Computed values

Mo₂N (I4₁/amd), Sbᵢ diffusion
functional: r2SCAN meta-GGA
q_Bader(Sb) at the transition state: -0.17 e
transition-state antimony magnetic moment: 0 μB
V_rel (saddle point): 31.0 Å³
d_min(Sb-Mo) at the TS: 2.43 Å
d_min(Sb-N) at the TS: 2.58 Å